DFT results

DFT (r2SCAN) predicts that a neutral Ni vacancy (site 5 of 5) in Fe3PtNi8 [P2/m] (24-atom cell) has a near-Fermi-level density of states (DOS, window half-width ≈ 0.4 eV) of 0.594 states/eV per atom, a near-E_F spin polarization of -52.90 %, a total magnetic moment per cell of 30.84 μB and a maximum site-projected spin moment of 3.291 μB.

DFT (r2SCAN) predicts that Pb substituting for Ir in IrCuAl2 [Cmme] (1 in 8) has a near-Fermi-level density of states (DOS, window half-width ≈ 0.4 eV) of 0.262 states/eV per atom.

hybrid DFT (HSE06) predicts that the (100) surface plane of Ti5InBi2 [I4/mcm, #140] (film 10.6 angstroms in thickness) has a near-Fermi-level density of states (DOS, window half-width ≈ 0.2 eV) of 0.601 states/eV per atom.

hybrid DFT (HSE06) predicts that mercury substituting for cadmium (Hg(Cd)) (site 2 of 2) in Mg3Cd3Zn2Se8 [P-4, #81] (1 out of 6) has a ΔE_sub of 0.92 eV.